Computed values

[DFT-r2SCAN] tetragonal TiPdZn (P4/nmm, No. 129): quadrupole coupling size (Pd) = 118 MHz, highest NQR line (Pd) = 35.4 MHz, field gradient Vzz (Zn) = -1.84 ×10²¹ V/m², field gradient's asymmetry (Zn) = 0.00, quadrupole coupling size (Zn) = 5.42 MHz, highest NQR line (Zn) = 1.62 MHz
[DFT-r2SCAN] tetragonal Ni2PtZn (P4/mmm, No. 123): quadrupole coupling size (Zn) = 7.38 MHz, highest NQR line (Zn) = 2.21 MHz
[DFT-r2SCAN] HfZrTiIn (P4/nmm): quadrupole coupling size (Zr) = 36.1 MHz, highest NQR line (Zr) = 10.8 MHz, field gradient Vzz (Ti) = 0.99 ×10²¹ V/m², field gradient's asymmetry (Ti) = 0.10, quadrupole coupling size (Ti) = 5.90 MHz, highest NQR line (Ti) = 1.26 MHz
[DFT-r2SCAN] orthorhombic ScRu2SiC (Cmcm, No. 63): quadrupole coupling size (Ru) = 99.4 MHz, highest NQR line (Ru) = 28.9 MHz, field gradient Vzz (Si) = 2.42 ×10²¹ V/m², field gradient's asymmetry (Si) = 0.76, field gradient Vzz (C) = -2.96 ×10²¹ V/m², field gradient's asymmetry (C) = 0.33
[DFT-r2SCAN] orthorhombic ScPtGaGe (Amm2, No. 38): quadrupole coupling size (Ge) = 18.1 MHz, highest NQR line (Ge) = 2.91 MHz
[DFT-r2SCAN] Ca2NiPtZn (Imm2): quadrupole coupling size (Ni) = 19.5 MHz, highest NQR line (Ni) = 10.2 MHz, field gradient Vzz (Zn) = 8.03 ×10²¹ V/m², field gradient's asymmetry (Zn) = 0.71, quadrupole coupling size (Zn) = 23.7 MHz, highest NQR line (Zn) = 6.58 MHz
[DFT-r2SCAN] tetragonal Ca2MgGeN (P4/mmm, No. 123): quadrupole coupling size (Mg) = 30.5 MHz, highest NQR line (Mg) = 9.14 MHz, field gradient Vzz (Ge) = 11.9 ×10²¹ V/m², field gradient's asymmetry (Ge) = 0.00, quadrupole coupling size (Ge) = 56.4 MHz, highest NQR line (Ge) = 9.41 MHz
[DFT-r2SCAN] tetragonal Hf2Ni2Bi (P4/mbm, No. 127): quadrupole coupling size (Ni) = 14.8 MHz, highest NQR line (Ni) = 7.58 MHz, field gradient Vzz (Bi) = -19.0 ×10²¹ V/m², field gradient's asymmetry (Bi) = 0.00, quadrupole coupling size (Bi) = 194 MHz, highest NQR line (Bi) = 32.3 MHz
[DFT-r2SCAN] monoclinic Bi2ZnSnO6 (P2_1/c, No. 14): quadrupole coupling size (Zn) = 6.72 MHz, highest NQR line (Zn) = 1.86 MHz, field gradient Vzz (Sn) = 2.26 ×10²¹ V/m², field gradient's asymmetry (Sn) = 0.68
[DFT-r2SCAN] monoclinic CaY2ScAs4 (P2/m, No. 10): quadrupole coupling size (Sc) = 1.53 MHz, highest NQR line (Sc) = 0.327 MHz
[r2SCAN+rVV10] tetragonal RbBa4Sb3O (I4/mcm, No. 140): quadrupole coupling size (Ba) = 43.7 MHz, highest NQR line (Ba) = 24.9 MHz, field gradient Vzz (O) = -0.29 ×10²¹ V/m², field gradient's asymmetry (O) = 0.00, quadrupole coupling size (O) = 0.180 MHz, highest NQR line (O) = 0.054 MHz
[r2SCAN+rVV10] monoclinic MnSb2S4 (C2/m, No. 12): quadrupole coupling size (Sb) = 272 MHz, highest NQR line (Sb) = 81.3 MHz
[DFT-r2SCAN] tetragonal ScHf2Ge2 (P4/mbm, No. 127): quadrupole coupling size (Hf) = 615 MHz, highest NQR line (Hf) = 130 MHz, field gradient Vzz (Ge) = 6.84 ×10²¹ V/m², field gradient's asymmetry (Ge) = 0.09, quadrupole coupling size (Ge) = 32.4 MHz, highest NQR line (Ge) = 5.40 MHz
[DFT-r2SCAN] orthorhombic TiCoRhCu (Pmmm, No. 47): quadrupole coupling size (Cu) = 13.4 MHz, highest NQR line (Cu) = 6.86 MHz
[r2SCAN+U] trigonal CaNi2F6 (P-31m, No. 162): quadrupole coupling size (Ni) = 0.809 MHz, highest NQR line (Ni) = 0.404 MHz, field gradient Vzz (F) = -6.72 ×10²¹ V/m², field gradient's asymmetry (F) = 0.15
[DFT-r2SCAN] monoclinic Ca4PdIn (C2/c, No. 15): quadrupole coupling size (In) = 127 MHz, highest NQR line (In) = 20.1 MHz
[r2SCAN+rVV10] orthorhombic La4BiNSe2 (Cmcm, No. 63): quadrupole coupling size (N) = 0.543 MHz, highest NQR line (N) = 0.429 MHz, field gradient Vzz (Se) = 1.88 ×10²¹ V/m², field gradient's asymmetry (Se) = 0.67
[DFT-r2SCAN] monoclinic Au6Zn2In (C2/m, No. 12): quadrupole coupling size (In) = 180 MHz, highest NQR line (In) = 29.3 MHz
[DFT-r2SCAN] tetragonal CaScZrIr2 (I-4m2, No. 119): quadrupole coupling size (Sc) = 11.9 MHz, highest NQR line (Sc) = 2.54 MHz, field gradient Vzz (Zr) = 5.02 ×10²¹ V/m², field gradient's asymmetry (Zr) = 0.00, quadrupole coupling size (Zr) = 21.3 MHz, highest NQR line (Zr) = 6.40 MHz
[r2SCAN+U+rVV10] monoclinic RbBiCrCl6 (C2, No. 5): quadrupole coupling size (Bi) = 111 MHz, highest NQR line (Bi) = 18.3 MHz, field gradient Vzz (Cr) = -6.99 ×10²¹ V/m², field gradient's asymmetry (Cr) = 0.02, quadrupole coupling size (Cr) = 25.3 MHz, highest NQR line (Cr) = 12.7 MHz
[DFT-r2SCAN] orthorhombic MgThSe3 (Cmcm, No. 63): quadrupole coupling size (Th) = 1321 MHz, highest NQR line (Th) = 386 MHz
[r2SCAN+rVV10] C6H8MnN2O4S (Cmcm): quadrupole coupling size (Mn) = 15.7 MHz, highest NQR line (Mn) = 4.27 MHz, field gradient Vzz (S) = -0.77 ×10²¹ V/m², field gradient's asymmetry (S) = 0.78, quadrupole coupling size (S) = 1.29 MHz, highest NQR line (S) = 0.709 MHz
[r2SCAN+U+rVV10] rhombohedral Na2Mn3Br8 (R-3m, No. 166): quadrupole coupling size (Mn) = 5.47 MHz, highest NQR line (Mn) = 1.62 MHz
[DFT-r2SCAN] monoclinic Sc2Ni2Zn3 (C2/m, No. 12): quadrupole coupling size (Ni) = 15.9 MHz, highest NQR line (Ni) = 8.00 MHz